{"formula": "disilicon dinitride oxide", "sg": "No. 36", "case": "Zn incorporated on the Si sublattice (Zn_Si), charge -1, spin 1/2, about C1 symmetry, nucleus: O with 2 Si at 1.62 to 1.63 Å, 2.66 Å from the atom with the most spin", "xc": "HSE06", "site-projected net spin of p character (PAW sphere) [electrons]": 0.015}
{"formula": "alpha-aluminum(III) oxide", "sg": "No. 167", "case": "N–C defect pair (N_O–C_O), charge +2, spin 1/2, about C1 symmetry, nucleus: Al with 4 O at 1.78 to 2.06 Å, 1 N at 1.97 Å and 1 C at 2.14 Å, 2.14 Å from the atom with the most spin", "xc": "HSE06", "remark": "the isotropic part lacks core polarization", "smallest-magnitude principal value of the ²⁷Al hyperfine tensor [MHz]": 3.26, "principal ²⁷Al hyperfine coupling of second-largest magnitude [MHz]": -9.38, "²⁷Al principal hyperfine constant A_ii (largest in magnitude) [MHz]": -10.4}
{"formula": "O3 on CH2CHCH2-precovered Rh(111) (2.0 CH2CHCH2/nm²)", "case": "surface cell area 1.01 nm²", "xc": "rev-vdW-DF2", "remark": "this method missed its lab check on clean surfaces; a stray imaginary mode, so a lower structure may lie near; an adsorbed state may be short-lived; it may split as it lands", "adsorption energy E_ads (negative = bound) [eV]": -2.86}
{"formula": "an isolated pair of neutral Na and Tl atoms", "case": "lowest electronic state found, the interaction energy over the bare nuclei's repulsion", "xc": "scalar-relativistic r2SCAN", "remark": "not checked against measurements; lacks spin-orbit coupling, which matters here", "Coulomb screening function at an internuclear distance of 2.6 Å": -6.02e-05, "Coulomb screening function at an internuclear distance of 2.8 Å": -0.000106}
{"formula": "diamond (100) surface, initially bare with (2×1) symmetric dimers, with 15.8 × 10¹⁴ F atoms/cm² adsorbed", "case": "removal of one surface atom as CF(g), 1.01 nm² surface cell", "xc": "r2SCAN+rVV10", "remark": "not checked against measurements; an upper bound; r2SCAN+rVV10's magnetism here may be an artefact", "ΔE_removal at the most favorable site found, with any ligands drawn from the surface [eV]": 8.60}
{"formula": "clean (0001) facet of Ru", "case": "RuO4 adsorbed on a full inhibitor layer of methanethiol (bound by MeSH → CH3S* + ½ H2; 6.3 per nm²), 1.57 nm² supercell", "xc": "transition-state theory on optB88-vdW//r2SCAN+rVV10", "remark": "not checked against measurements; the adsorbed precursor is ionized, so this holds only at about one per cell; with estimated vibrations", "Arrhenius desorption activation energy of the intact molecule at 250 °C [eV]": 1.21, "log10 of the molecular desorption rate constant in s⁻¹ at 150 °C": 1.0, "log10 of the molecular desorption rate constant in s⁻¹ at 250 °C": 3.7, "log10 of the molecular desorption rate constant in s⁻¹ at 350 °C": 5.6}
{"formula": "w-AlN:La with La at 16.7% of cation sites", "case": "uniform switching path through layered-hexagonal, (0001) film, ε_biax = +3%, one quasirandom Al40La8N48 cell", "xc": "HSE06 on r2SCAN+rVV10 geometries", "calculated E_gap (at the transition state) [eV]": 3.25}
{"formula": "HF adspecies on the Al termination of RuAl(100)", "xc": "detailed balance with unit sticking on optB88-vdW//rev-vdW-DF2", "remark": "the same calculation in rev-vdW-DF2 missed its lab check on binding energies; some starts fell apart, so it may be short-lived", "log₁₀ of the desorption rate coefficient in s⁻¹ at 200 °C": 10.9, "log₁₀ of the desorption rate coefficient in s⁻¹ at 300 °C": 11.4, "log₁₀ of the desorption rate coefficient in s⁻¹ at 400 °C": 11.7}
{"formula": "neutral C atom interacting with a neutral Mg atom in vacuum", "case": "lowest-energy electronic solution found, classical scattering integral over the repulsive part of the pair potential, C impact on Mg at rest, energy as E_lab", "xc": "scalar-relativistic r2SCAN", "remark": "not checked against measurements", "nuclear stopping cross section per target atom at a projectile energy of 149 eV [eV Å²]": 112, "nuclear stopping cross section per target atom at a projectile energy of 448 eV [eV Å²]": 165, "nuclear stopping cross section per target atom at a projectile energy of 1494 eV [eV Å²]": 224, "nuclear stopping cross section per target atom at a projectile energy of 4483 eV [eV Å²]": 230}
{"formula": "surface reaction CH3CH2C_ads → CH3CHC_ads + H_ads on single-crystal Ni(111)", "xc": "harmonic transition-state theory on optB88-vdW//rev-vdW-DF2", "remark": "the same calculation in rev-vdW-DF2 missed its lab check on barriers", "log10(k_1/s⁻¹), forward step, T = 200 °C": 4.7, "log10(k_1/s⁻¹), forward step, T = 300 °C": 6.1, "log10(k_1/s⁻¹), forward step, T = 400 °C": 7.1, "log10 of the reverse rate constant in s⁻¹ at 300 °C, per site at unit coverages": 6.7}
{"formula": "gas-phase reaction CH3C(CH3)NH → CH3CNH + CH3", "xc": "a collision-limit estimate on CCSD(T)//PBE0-D3(BJ) with Lindemann falloff", "remark": "not checked against measurements", "lg(k_upper / s⁻¹) at 300 °C, 100 Pa of N2": -14.7}
{"formula": "amorphous ternary oxide containing gallium and zinc in a mole ratio of 1 to 1", "case": "O atom (bonded to 3 Ga at 1.85 to 1.89 Å) (the higher in coupling of 2 such), quenched, defect-free, sample ID 1", "xc": "r2SCAN with semicore states", "remark": "such values missed their lab check; a learned potential made the glass", "¹⁷O quadrupole coupling constant (C_Q) [MHz]": 5.92}
{"formula": "otherwise H-covered 4H-SiC(000-1) with bilayer steps", "case": "reaction N2(g) → N2* (addition to dangling bonds; one N atom bonds to each site) at an atom of a step's edge and a top atom bonded to it (bare Si and bare C), 2.62 nm² cell", "xc": "RPBE//r2SCAN+rVV10", "remark": "not checked against measurements", "E_ads before reaction (negative = bound) [eV]": 0.11, "reaction energy with the separated reactants as the zero of energy, to the product [eV]": 1.30}
{"formula": "silicon(IV) oxide", "sg": "No. 152", "case": "low-quartz structure, shear plane (10-11), shear direction [-12-10], all other stresses zero", "xc": "PBEsol", "remark": "the indices depend on the axes' setting, which may be turned 180° about c from the usual one", "shear force per unit deformed area at 1.4% shear strain [GPa]": 0.75, "shear force per unit deformed area at 3.5% shear strain [GPa]": 1.86, "shear force per unit deformed area at 7% shear strain [GPa]": 3.67, "shear force per unit deformed area at 10.5% shear strain [GPa]": 5.43, "shear force per unit deformed area at 14% shear strain [GPa]": 7.16, "shear force per unit deformed area at 17.5% shear strain [GPa]": 8.92}
{"formula": "atomic H adsorbed on TiN(111), with a full layer of O in the places of the next N, and H on one O in three", "case": "adsorbate surface density 1.08 × 10¹⁸ m⁻²", "xc": "rev-vdW-DF2", "remark": "not checked against measurements; an idealized termination; at best metastable, as a reacted form is lower in r2SCAN+rVV10", "adsorption energy (negative if bound) [eV]": -1.94, "adsorption energy referenced to half a gas-phase H2 molecule [eV]": 0.49}
{"formula": "uncovered (110) face of tungsten", "case": "surface W atom (bonded to H and 10 W; level with the adsorbate-free surface's top heavy atom; one of 2 alike) beside the adsorbed product of the step SiH4 → SiH3* + H*, adsorbed at a surface density of 0.88 × 10¹⁴ per cm²", "xc": "r2SCAN+rVV10", "remark": "the product may have lower forms", "internuclear distance of the tungsten-hydrogen bond [Å]": 1.93, "shortest W–W bond length [Å]": 2.67, "length of the longest tungsten–tungsten bond [Å]": 3.18}